We ran r2SCAN+rVV10 on the etch step F2(g) → F (on a further Si) + F (on its neighbour Si and a further Si), with the surface's Si-Si parted (the first reaction of F2 near the Si-Si back bond of (*Si)3SiF) on mono-F-terminated Si(111), one F per top-layer Si (surface unit cell of 1.15 nm²) and found that its zero-point correction to the activation barrier (from the adsorbed state) is -0.02 eV, its zero-point correction to the transition-state energy (relative to the separated reactants) is 0.00 eV, its zero-point correction to the adsorption energy before reaction is 0.02 eV and its zero-point correction to the reaction energy (from the separated reactants to the product) is 0.06 eV.